Calculated properties

Task: estimate the r²SCAN+U result for Ag2CuMnO4 (space group P2/m) (at a temperature of 600 K).
Answer: frequency at which the normalised accumulated lattice thermal conductivity for 100 nm crystallites reaches 50% 126 cm⁻¹ and frequency at which the normalised accumulated lattice thermal conductivity for 100 nm crystallites reaches 90% 352 cm⁻¹